Simulation summary

According to HSE06+D3(BJ), Pt1 S4 Se2 Sn2 (space group C2/m) (+1% biaxial strain in the (100) plane) has a calculated smallest direct gap of 1.853 eV. According to PET-OMat-S (machine-learned potential), Lu1 Nb1 Si1 (space group P4/nmm) has a shear modulus (Hill average) of 28.36 GPa, a Young's modulus (Hill average) of 78.21 GPa, an elastic constant C11 of 123.8 GPa, an elastic constant C12 of 122.7 GPa, an elastic constant C13 of 72.86 GPa and an elastic constant C33 of 185.7 GPa. According to PET-OMat-S (machine-learned potential), Na2AcYTe4 (space group P2/m) has a shear modulus (Hill average) of 14.81 GPa, a Young's modulus (Hill average) of 37.43 GPa, a highest zone-centre vibration of the computed cell of 161.4 cm⁻¹, a Poisson's ratio (Hill average) of 0.264, a longitudinal speed of sound in a polycrystal of 2.981 km/s and a transverse speed of sound in a polycrystal of 1.689 km/s. According to vdW-DF2, Cd3 Hg2 S4 Se1 (space group R3m) (+3% biaxial strain in the (0001) plane) has a lowest optical phonon at the zone centre (negative if imaginary) of 17.94 cm⁻¹. According to HSE, Mg2 Y1 (space group I4/mmm) has a lowest optical phonon at the zone centre (negative if imaginary) of 157.5 cm⁻¹. At the HSE level, Mg1 Pb3 Sn2 Te6 (space group C2/m) (at 4 GPa) shows a calculated band gap of 0.66 eV. According to GGA-PBEsol, Ti2Ga (space group I4/mmm) has a density of states within about 0.2 eV of the Fermi level of 0.668 states/eV per atom, a mean Fermi velocity of 3.107 10⁵ m/s, a Drude plasma energy (mean over directions) of 3.622 eV, a Drude plasma energy (in the basal plane) of 4.203 eV, a Drude plasma energy (along c) of 2.007 eV and a resistivity times mean free path, ρλ (mean over directions) of 13.72 10⁻¹⁶ Ω m². According to PBEsol+D3, Ca2PF (space group Pmmn) (+3% biaxial strain in the (001) plane) has a calculated band gap of 1.21 eV.